Relaxed structures from a DFT study of these cases:
- N on O's site with added F near the interface of amorphous SiO2 on amorphous InGaZnO4
- N on O's site near the interface of amorphous SiO2 on amorphous InGaZnO4

They can include metastable forms and reference structures, such as a clean host or a free molecule. Learned potentials proposed many of the starting structures, and made any amorphous part.

A periodic cell (FGa20In20NO149Si35Zn20, charge +1, net moment 1 μB), relaxed in HSE06:
246
Lattice="11 0 0 0 11 0 0 0 26.3236" pbc="T T T"
O 7.722 10.045 0.224
Si 9.422 10.049 0.166
O 6.751 4.257 0.263
O 4.624 10.033 0.284
O 5.471 1.725 0.45
O 4.31 4.056 0.406
Zn 0.386 5.699 0.498
O 10.201 0.41 0.602
Zn 9.297 2.075 0.621
O 1.976 2.304 0.615
O 1.597 7.299 0.56
O 1.901 10.088 0.72
Ga 6.298 0.164 0.81
In 5.423 5.797 0.989
O 9.498 5.973 0.964
O 6.677 7.464 1.139
O 10.035 8.918 1.159
F 7.757 1.224 1.548
In 1.19 0.722 1.768
Zn 2.857 3.785 1.78
In 8.639 7.522 1.891
Ga 0.956 8.584 1.881
O 9.25 3.32 2.085
O 1.102 4.731 2.15
Zn 4.399 9.488 2.45
O 5.928 10.778 2.62
O 4.439 5.53 2.763
Ga 10.809 3.629 2.916
O 2.691 8.5 2.864
O 3.23 0.117 2.978
O 10.967 7.418 3.089
Zn 7.934 2.476 3.195
O 6.114 2.994 3.17
O 0.585 10.142 3.193
In 4.766 1.477 3.347
O 0.462 1.954 3.283
O 3.204 2.898 3.473
O 8.216 8.632 3.601
Zn 3.728 7.062 3.736
Ga 5.62 4.609 3.849
Zn 7.474 10.411 3.763
O 7.125 5.691 3.911
Zn 0.903 5.916 3.866
Ga 2.236 10.008 4.093
O 8.535 0.963 4.301
O 5.15 8.292 4.263
O 10.48 4.537 4.537
In 10.642 0.638 4.711
In 9.997 8.268 4.731
Zn 6.88 7.492 4.767
O 2.472 6.203 4.959
Ga 2.615 2.2 5.063
O 1.743 0.567 5.349
In 8.525 5.025 5.33
O 4.356 1.541 5.484
O 4.856 4.604 5.523
O 7.355 3.34 5.738
O 2.66 9.09 5.655
O 6.627 10.282 5.663
O 8.638 7.042 5.826
O 10.355 9.924 5.849
O 0.201 7.12 6.086
Zn 4.879 8.977 6.074
O 2 3.556 6.22
O 10.265 1.941 6.346
Ga 3.225 5.016 6.294
In 8.162 1.549 6.427
Zn 0.016 3.743 6.398
Ga 1.935 7.549 6.426
N 7.496 10.475 6.655
Ga 5.796 3.702 6.855
O 6.212 7.822 7.037
Ga 4.596 0.957 7.227
In 2.106 10.554 7.245
O 9.514 4.832 7.28
O 3.003 6.442 7.447
Ga 10.01 6.666 7.46
O 6.1 1.894 7.63
O 4.33 10.162 7.552
Zn 10.564 9.495 7.734
O 6.679 5.001 7.848
Ga 7.536 8.857 7.771
O 2.923 1.352 7.925
O 4.071 3.965 7.9
O 1.517 8.684 8.079
O 9.226 8.216 8.23
Zn 10.478 1.699 8.406
O 8.567 2.247 8.448
Ga 2.504 3.034 8.44
O 0.441 0.044 8.499
Zn 5.77 6.671 8.55
O 0.658 3.333 8.701
Ga 8.043 4.043 8.666
O 0.362 6.253 8.773
In 2.304 7.039 9.388
Ga 6.631 1.526 9.502
O 4.349 7.722 9.55
O 6.939 9.329 9.465
Ga 10.852 4.747 9.651
In 4.795 9.682 9.745
Zn 4.85 4.141 9.846
O 4.999 0.716 9.895
O 6.644 3.342 9.96
O 9.016 4.912 9.966
O 3.154 3.02 10.239
Zn 1.017 9.789 10.168
O 6.348 6.253 10.505
O 3.547 5.593 10.562
O 7.705 0.793 10.792
O 2.873 10.175 10.814
In 8.373 9.769 10.893
O 10.33 10.439 10.859
In 3.256 1.167 11.131
O 1.424 8.028 11.088
O 0.595 5.006 11.318
Ga 7.989 5.871 11.253
Ga 4.795 6.77 11.384
O 9.829 2.542 11.454
Zn 2.42 4.305 11.52
O 9.042 7.302 11.674
In 7.798 2.668 11.848
Ga 10.644 0.95 11.916
O 1.351 1.623 12.044
O 4.788 8.527 12.106
O 5.771 2.49 12.381
In 0.177 6.93 12.358
Zn 10.63 3.87 12.634
O 7.635 4.649 12.58
In 2.752 8.935 12.802
O 7.6 9.517 12.783
O 4.609 5.734 13.093
O 3.671 1.162 13.186
O 9.973 0.054 13.439
O 2.239 6.877 13.393
O 2.503 4.192 13.457
Zn 8.554 7.942 13.527
Si 5.198 1.565 13.613
Ga 5.798 9.226 13.577
O 5.993 0.148 13.74
O 10.27 5.518 13.651
O 10.445 8.399 13.701
Zn 7.965 0.201 13.793
O 1.404 10.141 13.787
In 6.031 4.267 13.929
Si 3.161 5.638 13.918
O 8.282 2.103 14.003
In 1.957 2.107 14.061
O 10.901 2.697 14.163
Si 10.872 9.882 14.177
O 6.756 7.838 14.448
O 4.133 9.225 14.567
O 5.237 2.589 14.828
Si 9.509 2.551 14.992
Si 9.803 5.458 15.201
O 9.12 4.032 15.531
O 6.395 5.381 15.535
O 3.461 5.641 15.501
O 8.721 6.658 15.454
Si 7.08 6.787 15.666
O 10.358 10.01 15.719
O 2.139 2.026 16.025
O 0.104 5.651 16.117
Si 4.096 9.7 16.137
O 9.744 1.53 16.216
O 5.41 10.61 16.345
O 2.777 10.523 16.535
O 7.913 10.771 16.556
Si 9.522 10.997 16.687
Si 3.641 5.125 17.036
O 4.431 3.741 17.088
O 6.707 7.446 17.086
O 4.261 8.466 17.147
Si 2.502 1.001 17.182
Si 6.529 0.189 17.334
O 6.343 1.788 17.474
O 2.143 4.97 17.647
Si 0.613 5.482 17.629
Si 5.312 7.508 17.913
O 3.816 1.42 18.043
Si 4.984 2.534 17.981
O 4.519 6.113 17.974
O 9.983 10.72 18.194
O 1.306 0.917 18.257
O 0.539 6.958 18.289
O 10.629 4.487 18.446
O 6.442 10.538 18.815
Si 10.953 0.681 19.068
O 10.08 2.025 19.263
O 5.764 8.068 19.372
O 5.335 3.103 19.457
O 2.562 8.03 19.642
Si 10.342 3.537 19.72
Si 1.097 7.346 19.737
Si 5.831 9.589 19.967
O 4.287 9.893 20.366
O 0.294 0.023 20.49
O 3.108 4.091 20.462
O 0.108 8.393 20.465
O 9.085 4.066 20.613
O 1.228 6.008 20.623
O 0.643 3.475 20.665
Si 4.676 3.847 20.706
O 5.312 5.322 20.945
Si 3.285 8.75 20.903
Si 1.721 4.561 21.109
Si 0.57 9.686 21.331
O 6.64 9.773 21.347
O 2.126 9.499 21.745
O 4 7.585 21.789
O 4.865 2.949 22.038
Si 4.972 6.347 22.145
Si 8.745 3.932 22.184
O 7.446 3.026 22.448
O 6.384 6.954 22.603
O 1.832 4.645 22.712
O 10.749 9.757 22.694
O 10.042 3.335 22.943
O 8.498 5.379 22.889
Si 6.702 10.373 22.864
O 6.034 0.84 22.987
Si 6.044 2.443 23.012
O 8.808 8 23.032
O 8.287 10.585 23.151
O 4.293 5.445 23.341
Si 7.807 6.775 23.309
Si 9.389 9.457 23.453
Si 2.885 4.846 23.901
O 6.044 9.412 23.97
O 5.777 3.01 24.512
Si 10.458 3.292 24.496
O 2.919 3.376 24.634
O 0.618 2.174 24.706
O 2.348 6.041 24.871
O 7.524 6.673 24.916
O 2.824 8.844 25.034
O 9.759 9.516 25.016
O 2.85 0.641 25.135
O 10.752 4.737 25.189
Si 2.128 2.121 25.319
O 9.042 2.936 25.282
Si 2.772 7.356 25.723
In 6.174 8.38 25.663
In 8.547 4.991 25.798
Si 3.08 10.207 25.91
Si 5.563 3.185 26.111
O 4.341 7.17 26.162

A periodic cell (FGa20In20NO149Si35Zn20), relaxed in HSE06:
246
Lattice="11 0 0 0 11 0 0 0 26.3236" pbc="T T T"
O 4.67 10.069 0.228
O 7.707 10.063 0.23
Si 9.405 10.059 0.181
O 6.723 4.249 0.295
O 4.277 4.094 0.396
Zn 0.358 5.752 0.525
O 10.206 0.413 0.59
O 5.383 1.744 0.561
Zn 9.34 2.082 0.604
O 1.957 2.337 0.607
O 1.578 7.342 0.568
O 1.932 10.124 0.724
Ga 6.28 0.173 0.857
In 5.413 5.817 0.994
O 9.476 6.03 0.998
O 6.675 7.474 1.151
O 10.01 8.937 1.187
F 7.726 1.31 1.445
In 1.223 0.748 1.776
Zn 2.825 3.838 1.77
Ga 0.944 8.613 1.917
O 9.255 3.362 2.037
In 8.614 7.564 1.967
O 1.083 4.785 2.161
Zn 4.487 9.477 2.669
O 5.977 10.801 2.675
O 4.443 5.547 2.77
Ga 10.799 3.66 2.907
O 2.668 8.517 2.893
O 3.264 0.11 2.991
Zn 7.939 2.479 3.142
O 6.134 3.049 3.148
O 10.925 7.46 3.127
O 0.587 10.18 3.174
In 4.774 1.529 3.272
O 0.444 1.982 3.256
O 3.174 2.908 3.415
Zn 3.687 7.056 3.726
O 8.159 8.644 3.694
Ga 5.627 4.636 3.866
Zn 0.85 5.955 3.919
O 7.133 5.71 3.951
Ga 2.218 10.046 4.106
Zn 7.401 10.422 4.088
O 8.55 1.014 4.253
O 5.135 8.287 4.254
O 10.461 4.543 4.54
In 10.63 0.675 4.698
In 9.957 8.307 4.786
Zn 6.862 7.467 4.862
Ga 2.633 2.236 5.043
O 2.453 6.228 4.97
O 1.754 0.606 5.323
O 4.388 1.664 5.394
In 8.513 4.989 5.368
O 4.859 4.645 5.535
O 2.664 9.125 5.668
O 7.335 3.317 5.781
O 6.143 10.655 5.82
O 8.665 7.003 5.877
O 10.48 9.949 5.852
O 0.202 7.141 6.097
Zn 4.834 8.982 6.081
O 2.005 3.588 6.189
O 10.256 1.956 6.337
Ga 3.221 5.047 6.299
In 8.142 1.496 6.441
Zn 0.029 3.747 6.404
Ga 1.922 7.596 6.441
N 7.527 10.443 6.378
Ga 5.765 3.684 6.869
Ga 4.785 0.777 6.96
O 6.22 7.831 6.955
O 9.535 4.835 7.308
In 2.122 10.614 7.258
O 2.986 6.478 7.446
Ga 9.982 6.703 7.459
Ga 7.526 8.988 7.616
O 4.259 10.103 7.627
O 6.076 1.875 7.67
O 3.082 1.366 7.778
O 6.682 4.999 7.848
Zn 10.578 9.553 7.752
O 4.071 4.016 7.901
O 1.512 8.723 8.119
O 9.2 8.302 8.186
Zn 10.482 1.733 8.389
O 8.587 2.254 8.438
Ga 2.565 2.972 8.399
O 0.477 0.104 8.516
Zn 5.839 6.71 8.528
Ga 8.05 4.028 8.641
O 0.711 3.339 8.669
O 0.331 6.292 8.79
In 2.311 7.025 9.386
O 6.908 9.345 9.355
Ga 6.564 1.509 9.508
Ga 10.864 4.74 9.611
O 4.372 7.69 9.555
In 4.768 9.669 9.721
Zn 4.847 4.142 9.824
O 6.632 3.33 9.959
O 9.027 4.858 9.971
O 5.013 0.665 10.057
Zn 1.029 9.742 10.139
O 3.165 2.973 10.219
O 6.378 6.259 10.499
O 3.551 5.567 10.564
O 7.722 0.795 10.749
In 8.352 9.77 10.765
O 2.854 10.142 10.84
O 10.331 10.387 10.831
O 1.439 7.988 11.097
In 3.261 1.135 11.162
Ga 8.01 5.839 11.237
O 0.602 4.968 11.296
O 9.85 2.497 11.446
Ga 4.81 6.748 11.363
Zn 2.422 4.261 11.49
O 9.081 7.252 11.652
In 7.813 2.667 11.799
Ga 10.659 0.9 11.883
O 1.36 1.582 12.061
O 4.783 8.487 12.116
In 0.184 6.885 12.346
O 5.801 2.481 12.409
Zn 10.648 3.829 12.615
O 7.657 4.629 12.574
O 7.584 9.496 12.668
In 2.751 8.897 12.789
O 4.622 5.702 13.086
O 3.691 1.156 13.22
O 9.992 0.014 13.417
O 2.515 4.156 13.437
O 2.245 6.841 13.4
Zn 8.56 7.958 13.448
Ga 5.807 9.212 13.55
Si 5.226 1.548 13.632
O 10.288 5.474 13.648
O 6.019 0.124 13.738
Zn 7.986 0.182 13.657
O 10.447 8.361 13.695
O 1.415 10.093 13.808
In 6.054 4.242 13.918
Si 3.174 5.601 13.904
O 8.301 2.07 13.969
In 1.965 2.09 14.072
O 10.915 2.676 14.167
Si 10.877 9.842 14.172
O 6.82 7.87 14.443
O 4.152 9.213 14.565
O 5.279 2.565 14.854
Si 9.512 2.517 14.973
Si 9.809 5.418 15.194
O 9.111 3.995 15.515
O 6.387 5.405 15.5
O 3.462 5.593 15.492
O 8.744 6.622 15.471
Si 7.11 6.79 15.649
O 10.348 9.979 15.709
O 2.142 2.016 16.042
O 0.112 5.591 16.117
Si 4.112 9.697 16.128
O 9.742 1.501 16.203
O 5.412 10.623 16.347
O 2.788 10.512 16.534
O 7.917 10.743 16.596
Si 9.523 10.97 16.681
Si 3.65 5.106 17.032
O 4.45 3.728 17.112
O 6.723 7.439 17.074
O 4.28 8.466 17.144
Si 2.515 0.985 17.19
Si 6.534 0.18 17.344
O 6.359 1.781 17.503
Si 0.619 5.452 17.629
O 2.155 4.954 17.657
Si 5.327 7.5 17.899
Si 4.995 2.519 18.004
O 4.527 6.109 17.957
O 3.829 1.403 18.052
O 10.01 10.697 18.183
O 1.331 0.891 18.28
O 0.538 6.939 18.272
O 10.638 4.468 18.464
O 6.431 10.527 18.822
Si 10.966 0.656 19.069
O 10.098 2.003 19.259
O 5.773 8.05 19.366
O 5.329 3.076 19.491
O 2.556 8.024 19.625
Si 10.34 3.513 19.732
Si 1.095 7.33 19.72
Si 5.832 9.569 19.969
O 4.288 9.87 20.369
O 3.1 4.051 20.498
O 0.104 8.368 20.457
O 0.28 10.997 20.498
O 9.064 4.017 20.611
O 1.238 5.99 20.597
O 0.631 3.465 20.692
Si 4.671 3.821 20.74
Si 3.278 8.732 20.895
O 5.299 5.302 20.959
Si 1.714 4.553 21.124
Si 0.56 9.657 21.335
O 6.648 9.759 21.342
O 2.12 9.479 21.738
O 3.984 7.563 21.778
O 4.869 2.939 22.08
Si 8.731 3.934 22.19
Si 4.965 6.336 22.154
O 7.441 3.024 22.499
O 6.37 6.953 22.603
O 1.816 4.686 22.723
O 10.752 9.715 22.704
O 8.483 5.4 22.834
Si 6.717 10.356 22.861
O 6.042 0.82 22.988
O 10.043 3.373 22.95
Si 6.044 2.422 23.056
O 8.79 7.995 23.055
O 8.303 10.583 23.136
Si 7.788 6.767 23.324
O 4.287 5.446 23.356
Si 9.387 9.444 23.47
Si 2.868 4.876 23.917
O 6.076 9.378 23.954
Si 10.451 3.337 24.507
O 5.763 2.94 24.571
O 2.903 3.401 24.63
O 0.604 2.207 24.702
O 2.341 6.081 24.877
O 7.503 6.636 24.924
O 2.83 8.875 25.039
O 9.745 9.513 25.032
O 2.851 0.673 25.13
O 10.745 4.772 25.213
Si 2.115 2.144 25.317
O 9.034 2.972 25.283
Si 2.761 7.394 25.74
In 6.154 8.429 25.702
In 8.528 4.997 25.874
Si 3.106 10.241 25.915
Si 5.527 3.179 26.163
O 4.326 7.197 26.184

A periodic cell (FGa20In20NO149Si35Zn20), relaxed in HSE06:
246
Lattice="11 0 0 0 11 0 0 0 26.3236" pbc="T T T"
O 10.01 0.358 0.023
Si 9.291 9.966 0.04
O 7.585 9.959 0.185
O 4.346 4.105 0.336
O 6.776 4.252 0.335
O 5.473 1.723 0.356
O 4.543 10.084 0.418
Zn 9.381 2.002 0.509
Zn 0.349 5.741 0.51
O 2.051 2.508 0.628
O 1.526 7.357 0.611
Ga 6.261 0.178 0.876
In 5.412 5.806 0.987
O 9.472 6.052 0.968
O 1.867 10.307 0.957
O 6.671 7.425 1.157
O 9.963 9.055 1.241
F 7.77 1.232 1.43
Zn 2.989 3.954 1.839
O 9.279 3.297 1.943
Ga 0.834 8.65 1.916
In 8.613 7.572 1.966
In 1.952 1.083 2.104
O 1.115 4.749 2.167
Zn 4.523 9.424 2.611
O 4.321 5.435 2.742
O 6.01 10.771 2.67
Ga 10.795 3.604 2.845
O 2.508 8.484 2.938
Zn 7.896 2.475 3.017
O 10.807 7.399 3.057
O 0.424 1.911 3.213
O 6.053 2.971 3.199
O 3.107 2.571 3.316
O 3.354 10.966 3.27
Zn 3.595 7.007 3.714
O 8.102 8.643 3.698
O 0.364 9.954 3.7
In 4.976 1.3 3.788
Zn 0.803 5.93 3.794
Ga 5.598 4.605 3.862
O 7.092 5.693 3.894
O 8.486 1.076 4.24
O 5.067 8.203 4.17
Ga 2.158 9.906 4.216
Zn 7.338 10.416 4.278
O 10.416 4.53 4.458
In 10.557 0.696 4.676
In 9.954 8.396 4.693
Zn 6.838 7.454 4.818
O 2.293 6.269 4.999
Ga 2.565 2.264 5.095
In 8.478 4.972 5.309
O 1.745 0.611 5.409
O 5.622 10.954 5.396
O 4.831 4.859 5.519
O 4.36 2.2 5.68
O 7.247 3.338 5.768
O 8.75 6.974 5.813
O 2.713 9.123 5.781
Zn 4.879 9.123 5.951
O 9.673 10.074 6.039
O 1.911 3.671 6.087
O 10.219 1.984 6.274
Zn 10.977 3.76 6.345
Ga 3.169 5.051 6.307
O 0.158 7.687 6.29
N 8.23 10.321 6.319
In 8.08 1.513 6.421
Ga 1.953 7.59 6.465
Ga 5.636 3.656 6.779
Ga 4.771 0.825 6.941
O 6.28 7.929 6.86
O 9.525 4.835 7.233
Ga 9.962 6.687 7.423
In 2.186 10.601 7.369
O 3.008 6.486 7.452
Ga 7.638 8.987 7.577
O 4.34 10.134 7.634
O 6.144 1.786 7.688
O 6.586 4.963 7.837
Zn 10.617 9.39 7.8
O 3.094 1.355 7.884
O 4.003 4.013 7.884
Zn 10.469 1.712 8.307
O 9.191 8.184 8.298
O 1.608 8.758 8.31
O 0.399 0.058 8.36
O 8.599 2.275 8.397
Zn 5.829 6.73 8.422
Ga 2.563 2.954 8.502
Ga 7.992 4.018 8.621
O 0.719 3.289 8.686
O 0.392 6.219 8.68
O 6.964 9.517 9.239
In 2.35 7.001 9.41
Ga 6.591 1.471 9.528
O 4.439 7.693 9.52
Ga 10.878 4.721 9.587
In 4.802 9.678 9.702
Zn 4.891 4.165 9.792
O 9.034 4.865 9.905
O 6.647 3.31 9.953
O 5.056 0.65 10.139
Zn 1.079 9.682 10.167
O 3.224 2.98 10.272
O 6.426 6.276 10.46
O 3.594 5.576 10.555
In 8.406 9.789 10.709
O 7.784 0.814 10.769
O 10.395 10.405 10.785
O 2.884 10.14 10.867
O 1.486 7.947 11.127
In 3.308 1.129 11.216
Ga 8.051 5.848 11.2
O 0.632 4.971 11.267
Ga 4.87 6.752 11.344
O 9.895 2.513 11.433
Zn 2.461 4.28 11.51
O 9.134 7.243 11.633
In 7.854 2.689 11.793
Ga 10.705 0.913 11.858
O 1.402 1.593 12.079
O 4.818 8.477 12.109
O 5.84 2.487 12.422
In 0.216 6.871 12.367
O 7.687 4.649 12.548
Zn 10.699 3.824 12.613
O 7.603 9.489 12.593
In 2.786 8.885 12.806
O 4.651 5.699 13.076
O 3.732 1.171 13.272
O 10.022 0.008 13.374
O 2.273 6.84 13.422
Zn 8.584 7.972 13.406
O 2.542 4.161 13.453
Ga 5.841 9.22 13.536
Zn 8.024 0.186 13.57
O 10.316 5.462 13.646
O 6.066 0.124 13.735
Si 5.278 1.556 13.654
O 10.466 8.363 13.685
O 1.438 10.088 13.81
O 8.336 2.069 13.943
In 6.097 4.253 13.913
Si 3.211 5.605 13.912
In 1.991 2.093 14.104
O 10.942 2.674 14.172
Si 10.896 9.845 14.158
O 6.878 7.911 14.445
O 4.185 9.221 14.555
O 5.351 2.574 14.873
Si 9.531 2.514 14.966
Si 9.832 5.414 15.192
O 9.122 3.994 15.503
O 6.41 5.443 15.478
O 3.5 5.607 15.497
O 8.779 6.623 15.476
Si 7.15 6.816 15.648
O 10.343 9.989 15.684
O 2.108 1.993 16.08
O 0.141 5.576 16.107
Si 4.135 9.697 16.123
O 9.743 1.499 16.198
O 5.428 10.629 16.349
O 2.805 10.501 16.532
O 7.928 10.736 16.632
Si 9.53 10.968 16.679
Si 3.677 5.122 17.039
O 4.447 3.727 17.1
O 6.757 7.456 17.077
O 4.305 8.457 17.127
Si 2.522 0.961 17.215
Si 6.541 0.187 17.358
O 6.373 1.789 17.499
Si 0.633 5.454 17.627
O 2.181 4.997 17.666
Si 5.358 7.509 17.899
O 3.848 1.397 18.045
Si 5.004 2.522 17.992
O 4.571 6.109 17.96
O 10.044 10.679 18.169
O 1.374 0.835 18.343
O 0.494 6.935 18.273
O 10.669 4.441 18.443
O 6.411 10.55 18.842
Si 10.977 0.625 19.089
O 10.124 1.985 19.249
O 5.775 8.072 19.368
O 5.33 3.089 19.472
O 2.498 8.062 19.601
Si 10.364 3.497 19.717
Si 1.059 7.33 19.719
Si 5.802 9.589 19.982
O 4.247 9.88 20.352
O 3.097 4.02 20.535
O 0.062 8.336 20.494
O 0.216 10.964 20.535
O 9.089 4.014 20.586
O 1.254 5.979 20.568
O 0.644 3.455 20.691
Si 4.676 3.813 20.734
O 5.275 5.306 20.933
Si 3.229 8.748 20.877
Si 1.712 4.551 21.135
Si 0.508 9.628 21.376
O 6.587 9.789 21.371
O 3.935 7.564 21.736
O 2.079 9.474 21.751
O 4.923 2.921 22.054
Si 4.92 6.346 22.116
Si 8.747 3.872 22.161
O 7.517 2.87 22.404
O 6.323 6.965 22.558
O 1.786 4.732 22.733
O 8.361 5.29 22.842
O 10.703 9.664 22.756
O 10.087 3.395 22.926
O 8.764 7.876 22.861
Si 6.65 10.325 22.914
Si 6.097 2.412 23.034
O 6.03 0.81 23.084
O 8.242 10.45 23.226
O 4.257 5.474 23.332
Si 7.734 6.709 23.257
Si 9.321 9.277 23.452
Si 2.851 4.913 23.921
O 5.929 9.351 23.963
O 5.872 3.09 24.491
Si 10.467 3.391 24.493
O 2.926 3.428 24.603
O 0.623 2.28 24.748
O 2.346 6.121 24.901
O 7.473 6.652 24.87
O 9.547 9.07 25.033
O 2.807 0.706 25.242
O 9.043 3.049 25.249
O 10.769 4.839 25.171
O 2.698 8.948 25.198
Si 2.129 2.211 25.352
In 6.186 8.396 25.694
In 8.528 5.028 25.835
Si 2.724 7.425 25.8
Si 5.608 3.2 26.095
Si 3.011 10.296 26.073
O 4.29 7.239 26.245

A periodic cell (FGa20In20NO149Si35Zn20, charge -1, net moment 1 μB), relaxed in HSE06:
246
Lattice="11 0 0 0 11 0 0 0 26.3236" pbc="T T T"
O 7.606 10.024 0.079
O 4.705 10.169 0.073
O 5.516 1.818 0.329
O 4.356 4.176 0.339
O 6.786 4.346 0.316
Zn 9.42 2.017 0.515
Zn 0.389 5.813 0.55
O 1.53 7.471 0.56
O 2.125 2.448 0.674
Ga 6.255 0.236 0.753
O 2.1 10.351 0.868
In 5.409 5.884 0.999
O 9.499 6.06 1.026
O 6.663 7.515 1.13
O 9.953 9.109 1.187
F 7.798 1.226 1.426
Zn 3.034 3.916 1.886
In 8.625 7.644 1.885
Ga 0.962 8.788 1.892
O 9.362 3.259 1.987
In 2.003 1.008 2.195
O 1.168 4.8 2.161
O 6.006 10.707 2.502
Zn 4.604 9.376 2.714
O 4.408 5.436 2.771
Ga 10.872 3.647 2.877
O 2.752 8.47 2.884
Zn 7.967 2.452 3.037
O 10.997 7.554 3.09
O 6.114 2.875 3.245
O 0.744 10.266 3.182
O 0.582 2.034 3.364
O 3.217 2.57 3.372
O 3.514 10.969 3.379
O 8.17 8.594 3.665
Zn 0.892 5.998 3.829
Zn 3.743 7.01 3.811
Zn 7.483 10.391 3.787
Ga 5.652 4.531 3.857
O 7.094 5.67 3.921
In 5.096 1.227 3.995
O 8.608 0.965 4.178
Ga 2.265 9.867 4.177
O 5.175 8.254 4.337
O 10.469 4.596 4.463
In 10.665 0.657 4.671
In 9.962 8.244 4.759
Zn 6.892 7.437 4.89
O 2.439 6.199 4.981
Ga 2.566 2.212 5.093
In 8.527 4.961 5.308
O 6.286 10.963 5.272
O 1.721 0.575 5.431
O 4.821 4.637 5.51
O 7.337 3.326 5.715
O 8.658 6.961 5.839
O 2.617 9.071 5.751
O 10.2 9.961 5.797
O 4.212 1.801 5.855
Zn 5.193 9.402 5.986
O 0.195 7.183 6.134
O 1.92 3.593 6.171
In 7.977 1.373 6.264
O 10.151 1.965 6.262
Zn 10.962 3.732 6.317
Ga 3.185 4.991 6.325
Ga 1.936 7.541 6.479
Ga 5.759 3.695 6.821
O 6.342 8.05 7.003
O 9.531 4.824 7.276
In 2.155 10.58 7.288
O 2.967 6.414 7.476
Ga 9.99 6.663 7.471
Ga 4.592 1.056 7.63
O 6.125 2.023 7.598
O 4.324 10.217 7.553
Zn 10.501 9.577 7.671
O 6.633 5.025 7.842
N 7.705 10.893 7.818
O 4.014 3.986 7.931
Ga 7.587 8.995 7.968
O 9.263 8.231 8.246
O 1.532 8.72 8.192
O 2.859 1.325 8.285
Zn 10.464 1.717 8.26
O 0.413 0.071 8.432
O 8.632 2.298 8.46
Zn 5.8 6.745 8.47
Ga 2.498 3.084 8.562
Ga 8.01 4.028 8.649
O 0.668 3.337 8.751
O 0.338 6.268 8.803
Ga 7.054 1.262 9.245
In 2.293 7.027 9.407
O 4.378 7.679 9.508
Ga 10.815 4.744 9.637
O 5.162 0.682 9.683
O 6.907 8.902 9.714
In 4.854 9.636 9.735
O 6.734 3.189 9.915
Zn 5 4.102 9.86
O 8.982 4.949 9.937
Zn 1.047 9.727 10.06
O 3.271 3.075 10.328
O 6.233 5.999 10.517
O 3.417 5.648 10.612
O 2.938 10.143 10.77
O 10.364 10.315 10.823
O 7.766 0.618 10.873
In 3.285 1.142 10.992
In 8.43 9.56 10.96
O 1.432 8.029 11.138
Ga 7.932 5.813 11.248
O 0.546 4.976 11.328
O 9.791 2.497 11.423
Ga 4.75 6.722 11.362
Zn 2.394 4.305 11.554
In 7.74 2.596 11.733
O 8.967 7.269 11.695
Ga 10.618 0.89 11.791
O 1.336 1.558 11.941
O 4.772 8.455 12.116
O 5.744 2.472 12.371
In 0.184 6.89 12.36
Zn 10.545 3.831 12.599
O 7.655 4.575 12.581
In 2.733 8.912 12.766
O 7.604 9.428 12.865
O 3.639 1.117 13.09
O 4.587 5.664 13.107
O 9.976 0.03 13.366
O 2.221 6.841 13.418
O 2.465 4.152 13.492
Zn 7.939 0.199 13.628
Si 5.151 1.514 13.566
O 10.248 5.489 13.646
Zn 8.543 7.855 13.597
Ga 5.788 9.166 13.571
O 5.952 0.1 13.664
O 10.436 8.369 13.68
O 1.398 10.121 13.791
In 6.02 4.185 13.894
Si 3.141 5.596 13.928
In 1.912 2.018 13.97
O 8.246 2.062 13.989
O 10.876 2.666 14.13
Si 10.852 9.866 14.129
O 6.686 7.752 14.483
O 4.112 9.194 14.553
O 5.173 2.514 14.803
Si 9.484 2.503 14.954
Si 9.783 5.404 15.188
O 8.691 6.602 15.443
O 9.105 3.981 15.52
O 6.389 5.273 15.534
O 3.436 5.645 15.517
Si 7.041 6.692 15.671
O 10.317 9.99 15.671
O 2.089 1.917 15.951
O 0.076 5.61 16.115
Si 4.089 9.666 16.114
O 9.729 1.504 16.197
O 5.382 10.613 16.3
O 2.758 10.446 16.557
O 7.889 10.748 16.56
Si 9.496 10.972 16.652
Si 3.613 5.116 17.039
Si 2.471 0.945 17.142
O 4.397 3.73 17.073
O 6.713 7.325 17.118
O 4.307 8.438 17.124
Si 6.499 0.186 17.292
O 6.315 1.785 17.442
Si 0.585 5.454 17.625
O 2.117 4.949 17.657
Si 4.948 2.513 17.95
Si 5.315 7.471 17.924
O 3.784 1.397 17.991
O 4.479 6.098 17.999
O 9.972 10.692 18.158
O 1.297 0.877 18.252
O 0.496 6.94 18.267
O 10.612 4.458 18.45
O 6.392 10.538 18.77
Si 10.936 0.64 19.05
O 10.086 1.997 19.261
O 5.288 3.065 19.434
O 5.759 8.071 19.371
O 2.514 8.066 19.581
Si 10.338 3.508 19.727
Si 1.078 7.33 19.706
Si 5.803 9.607 19.942
O 4.253 9.898 20.328
O 3.083 3.984 20.542
O 0.081 8.339 20.473
O 0.237 10.967 20.477
O 9.086 4.037 20.616
O 1.279 5.98 20.553
O 0.629 3.466 20.683
Si 4.668 3.797 20.711
O 5.25 5.3 20.893
Si 3.247 8.758 20.855
Si 1.709 4.548 21.136
Si 0.527 9.642 21.338
O 6.62 9.868 21.298
O 3.956 7.576 21.711
O 2.095 9.49 21.718
O 4.954 2.915 22.027
Si 4.927 6.343 22.086
Si 8.769 3.9 22.198
O 7.542 2.893 22.427
O 6.346 6.929 22.508
O 1.782 4.745 22.73
O 10.724 9.686 22.712
O 8.764 7.908 22.806
O 8.396 5.319 22.875
Si 6.688 10.357 22.86
Si 6.114 2.439 23.041
O 10.113 3.426 22.958
O 6.06 0.833 23.106
O 8.282 10.494 23.158
O 4.253 5.487 23.303
Si 7.746 6.745 23.25
Si 9.337 9.303 23.403
O 5.998 9.304 23.836
Si 2.846 4.959 23.92
O 5.871 3.166 24.469
Si 10.485 3.457 24.532
O 2.921 3.498 24.639
O 0.636 2.355 24.815
O 2.348 6.193 24.863
O 7.496 6.717 24.86
O 9.576 9.092 24.975
O 2.845 0.779 25.106
O 2.746 8.997 25.077
O 10.778 4.919 25.186
O 9.061 3.117 25.285
Si 2.157 2.251 25.382
In 6.131 8.501 25.666
In 8.552 5.108 25.835
Si 2.731 7.505 25.751
Si 3.122 10.367 25.91
Si 5.621 3.292 26.079
O 4.285 7.298 26.226
O 10.029 0.395 26.255
Si 9.304 10.005 26.294
